DFT results

gaseous ZnH(OEt), name: ethoxohydridozinc by binary-encounter-Bethe (BEB) theory on Hartree-Fock orbitals with an ωB97M-V threshold (remark: not checked against measurements) → total electron-impact ionization cross section at 70 eV 9.87 Å², total electron-impact ionization cross section at 100 eV 9.90 Å², total electron-impact ionization cross section at 200 eV 8.37 Å², total electron-impact ionization cross section at 500 eV 5.30 Å², total electron-impact ionization cross section at 1000 eV 3.36 Å²
gaseous W(PF3)3, name: tris(trifluorophosphine)tungsten by binary-encounter-Bethe (BEB) theory on Hartree-Fock orbitals with an ωB97M-V threshold (remark: not checked against measurements; Hartree-Fock's electronic state may differ from DFT's) → total electron-impact ionization cross section at 70 eV 19.8 Å², total electron-impact ionization cross section at 100 eV 20.6 Å², total electron-impact ionization cross section at 200 eV 18.3 Å², total electron-impact ionization cross section at 500 eV 11.8 Å², total electron-impact ionization cross section at 1000 eV 7.45 Å²
gaseous BEt, name: ethylboron by binary-encounter-Bethe (BEB) theory on Hartree-Fock orbitals with an ωB97M-V threshold (remark: not checked against measurements) → total electron-impact ionization cross section at 70 eV 7.70 Å², total electron-impact ionization cross section at 100 eV 7.38 Å², total electron-impact ionization cross section at 200 eV 5.72 Å², total electron-impact ionization cross section at 500 eV 3.29 Å², total electron-impact ionization cross section at 1000 eV 1.98 Å²
gaseous TaF2, name: tantalum difluoride by binary-encounter-Bethe (BEB) theory on Hartree-Fock orbitals with an ωB97M-V threshold (remark: not checked against measurements; Hartree-Fock's electronic state may differ from DFT's; a ground state's spin is unsure) → total electron-impact ionization cross section at 70 eV 6.44 Å², total electron-impact ionization cross section at 100 eV 6.52 Å², total electron-impact ionization cross section at 200 eV 5.59 Å², total electron-impact ionization cross section at 500 eV 3.53 Å², total electron-impact ionization cross section at 1000 eV 2.21 Å²
gaseous HfCp2Me2, name: bis(cyclopentadienyl)dimethylhafnium by binary-encounter-Bethe (BEB) theory on Hartree-Fock orbitals with an ωB97M-V threshold (remark: not checked against measurements; its ionization threshold is unsure; Hartree-Fock's electronic state may differ from DFT's) → total electron-impact ionization cross section at 70 eV 31.6 Å², total electron-impact ionization cross section at 100 eV 30.6 Å², total electron-impact ionization cross section at 200 eV 24.2 Å², total electron-impact ionization cross section at 500 eV 14.1 Å², total electron-impact ionization cross section at 1000 eV 8.53 Å²
gaseous GeCl2(OtBu), name: (tert-butoxo)dichlorogermanium by binary-encounter-Bethe (BEB) theory on Hartree-Fock orbitals with an ωB97M-V threshold (remark: not checked against measurements) → total electron-impact ionization cross section at 70 eV 20.1 Å², total electron-impact ionization cross section at 100 eV 19.7 Å², total electron-impact ionization cross section at 200 eV 15.6 Å², total electron-impact ionization cross section at 500 eV 9.16 Å², total electron-impact ionization cross section at 1000 eV 5.54 Å²
gaseous As(SiMe3)Cl2, name: dichloro(trimethylsilyl)arsine by binary-encounter-Bethe (BEB) theory on Hartree-Fock orbitals with an ωB97M-V threshold (remark: not checked against measurements) → total electron-impact ionization cross section at 70 eV 21.5 Å², total electron-impact ionization cross section at 100 eV 20.5 Å², total electron-impact ionization cross section at 200 eV 15.8 Å², total electron-impact ionization cross section at 500 eV 8.99 Å², total electron-impact ionization cross section at 1000 eV 5.38 Å²
gaseous W(SiMe3)F5, name: pentafluoro(trimethylsilyl)tungsten by binary-encounter-Bethe (BEB) theory on Hartree-Fock orbitals with an ωB97M-V threshold (remark: not checked against measurements; Hartree-Fock's electronic state may differ from DFT's) → total electron-impact ionization cross section at 70 eV 18.1 Å², total electron-impact ionization cross section at 100 eV 18.7 Å², total electron-impact ionization cross section at 200 eV 16.1 Å², total electron-impact ionization cross section at 500 eV 10.1 Å², total electron-impact ionization cross section at 1000 eV 6.31 Å²
gaseous MoF2Cl2, name: dichlorodifluoromolybdenum by binary-encounter-Bethe (BEB) theory on Hartree-Fock orbitals with an ωB97M-V threshold (remark: not checked against measurements; Hartree-Fock's electronic state may differ from DFT's) → total electron-impact ionization cross section at 70 eV 11.2 Å², total electron-impact ionization cross section at 100 eV 11.3 Å², total electron-impact ionization cross section at 200 eV 9.47 Å², total electron-impact ionization cross section at 500 eV 5.84 Å², total electron-impact ionization cross section at 1000 eV 3.62 Å²
gaseous PdOBr, name: bromooxopalladium by binary-encounter-Bethe (BEB) theory on Hartree-Fock orbitals with an ωB97M-V threshold (remark: not checked against measurements; its ionization threshold is unsure; Hartree-Fock's electronic state may differ from DFT's) → total electron-impact ionization cross section at 70 eV 10.1 Å², total electron-impact ionization cross section at 100 eV 9.86 Å², total electron-impact ionization cross section at 200 eV 7.99 Å², total electron-impact ionization cross section at 500 eV 4.83 Å², total electron-impact ionization cross section at 1000 eV 2.97 Å²
gaseous SnMeI, name: iodo(methyl)tin by binary-encounter-Bethe (BEB) theory on Hartree-Fock orbitals with an ωB97M-V threshold (remark: not checked against measurements) → total electron-impact ionization cross section at 70 eV 12.7 Å², total electron-impact ionization cross section at 100 eV 11.6 Å², total electron-impact ionization cross section at 200 eV 8.41 Å², total electron-impact ionization cross section at 500 eV 4.60 Å², total electron-impact ionization cross section at 1000 eV 2.71 Å²
gaseous SiMeBr2, name: dibromo(methyl)silicon by binary-encounter-Bethe (BEB) theory on Hartree-Fock orbitals with an ωB97M-V threshold (remark: not checked against measurements) → total electron-impact ionization cross section at 70 eV 13.7 Å², total electron-impact ionization cross section at 100 eV 12.9 Å², total electron-impact ionization cross section at 200 eV 9.69 Å², total electron-impact ionization cross section at 500 eV 5.44 Å², total electron-impact ionization cross section at 1000 eV 3.23 Å²
gaseous Rh(PF3)2, name: bis(trifluorophosphine)rhodium by binary-encounter-Bethe (BEB) theory on Hartree-Fock orbitals with an ωB97M-V threshold (remark: not checked against measurements; its ionization threshold is unsure; Hartree-Fock's electronic state may differ from DFT's) → total electron-impact ionization cross section at 70 eV 14.6 Å², total electron-impact ionization cross section at 100 eV 15.3 Å², total electron-impact ionization cross section at 200 eV 13.8 Å², total electron-impact ionization cross section at 500 eV 8.94 Å², total electron-impact ionization cross section at 1000 eV 5.66 Å²
gaseous SnCl2I, name: dichloroiodotin by binary-encounter-Bethe (BEB) theory on Hartree-Fock orbitals with an ωB97M-V threshold (remark: not checked against measurements) → total electron-impact ionization cross section at 70 eV 14.5 Å², total electron-impact ionization cross section at 100 eV 13.5 Å², total electron-impact ionization cross section at 200 eV 10.1 Å², total electron-impact ionization cross section at 500 eV 5.61 Å², total electron-impact ionization cross section at 1000 eV 3.32 Å²
gaseous C(OH)2, name: dihydroxocarbon by binary-encounter-Bethe (BEB) theory on Hartree-Fock orbitals with an ωB97M-V threshold (remark: not checked against measurements) → total electron-impact ionization cross section at 70 eV 5.04 Å², total electron-impact ionization cross section at 100 eV 5.18 Å², total electron-impact ionization cross section at 200 eV 4.44 Å², total electron-impact ionization cross section at 500 eV 2.78 Å², total electron-impact ionization cross section at 1000 eV 1.73 Å²
gaseous Ir(SiH3)(CO)4, name: tetracarbonyl(silyl)iridium by binary-encounter-Bethe (BEB) theory on Hartree-Fock orbitals with an ωB97M-V threshold (remark: not checked against measurements; Hartree-Fock's electronic state may differ from DFT's) → total electron-impact ionization cross section at 70 eV 18.7 Å², total electron-impact ionization cross section at 100 eV 18.8 Å², total electron-impact ionization cross section at 200 eV 15.7 Å², total electron-impact ionization cross section at 500 eV 9.63 Å², total electron-impact ionization cross section at 1000 eV 5.94 Å²